Formula & Symmetry & Functional & Result \\
\hline
Rb₄Y₃ScS₈ & R3̄m & r2SCAN+rVV10 & nearest neighbours (Sc–S) 2.66 Å; nearest neighbours (Y–S) 2.74 Å; nearest neighbours (Rb–S) 3.27 Å \\
Hg₃Tl₂S₂ & Cmmm & r2SCAN+rVV10 & nearest neighbours (Hg–S) 2.31 Å; nearest neighbours (Tl–S) 3.01 Å; nearest neighbours (Hg–Hg) 3.13 Å \\
InAtBr & Cm & r2SCAN+rVV10 & nearest neighbours (In–Br) 2.55 Å; nearest neighbours (In–At) 2.80 Å \\
K₃GdGe₃O₈(OH)₂ & Pnma & r²SCAN & nearest neighbours (O–H) 1.00 Å; nearest neighbours (Ge–O) 1.71 Å; nearest neighbours (Gd–O) 2.24 Å; nearest neighbours (K–O) 2.69 Å \\
Ti₅Si₂P₂ & Cmce & r²SCAN & nearest neighbours (Si–Si) 2.39 Å; nearest neighbours (Ti–P) 2.51 Å \\
Sr₂Pd₁₂Si₇ & P6̄ & r²SCAN & nearest neighbours (Pd–Si) 2.34 Å; nearest neighbours (Sr–Si) 3.14 Å \\
NaSrZn2F8 & I-4 & r²SCAN & nearest neighbours (Zn–F) 1.87 Å; nearest neighbours (Na–F) 2.39 Å; nearest neighbours (Sr–F) 2.43 Å \\
CrTa₂O₅N & P1 & r2SCAN+U & nearest neighbours (Ta–N) 1.90 Å; nearest neighbours (Ta–O) 1.94 Å; nearest neighbours (Cr–O) 1.99 Å; nearest neighbours (Cr–N) 2.00 Å \\
NbRhCu4 & F-43m & r²SCAN & nearest neighbours (Cu–Cu) 2.37 Å; nearest neighbours (Nb–Cu) 2.79 Å; nearest neighbours (Rh–Cu) 2.79 Å \\
Ba₂AlSnS₅ & Cmc2₁ & r2SCAN+rVV10 & nearest neighbours (Al–S) 2.21 Å; nearest neighbours (Sn–S) 2.50 Å; nearest neighbours (Ba–S) 3.10 Å \\
C₁₀H₁₈CuN₂O₈ & P2₁/c & r2SCAN+rVV10 & nearest neighbours (H–O) 0.99 Å; nearest neighbours (H–C) 1.09 Å; nearest neighbours (C–O) 1.24 Å; nearest neighbours (N–C) 1.34 Å; nearest neighbours (Cu–O) 1.97 Å \\
FrHI₄ & P1̄ & r2SCAN+rVV10 & nearest neighbours (H–I) 1.68 Å; nearest neighbours (I–I) 2.92 Å; nearest neighbours (Fr–I) 3.96 Å \\